NiI3 (R-3), sheet, 1 layer / r²SCAN+D3(BJ) / mean distance to the nearest neighbour: 2.660 Å / height between the outermost atoms: 3.123 Å / lattice constant a: 6.665 Å
tetragonal ZrCuGeAs (P4/nmm), (100)-oriented surface, 7.4 Å film / HSE06 / density of states within about 0.2 eV of the Fermi level: 0.387 states/eV per atom
monoclinic ordered InGa0.5Al0.5Se3 (C2/c) / HSEsol / electron effective mass: 0.16 electron masses
tetragonal NbCoAl5 (P4/mmm), neutral aluminum monovacancy (VAl) (12-fold site), 28-atom cell, from the pure elements / MACE-MPA-0 (machine-learned potential) / formation energy: 1.6 eV
tetragonal Sc2ZnGa (P4/mmm), substitutional silicon impurity at the gallium site (SiGa), 1 in 8 / LDA (remark: doubtful: it includes the strain energy of another functional's geometry) / substitution energy: -0.1 eV
WTi2VO8 (Cmmm) / r2SCAN (remark: not the ground state) / magnetic moment: 0.2 μB per atom
Ba3Ti2MnO9 (P-3m1) / r2SCAN / lattice constant a: 5.601 Å / lattice constant c: 6.859 Å
monoclinic K2SrZn2S4 (C2/m) / PBEsol / formation energy: -1.3 eV per atom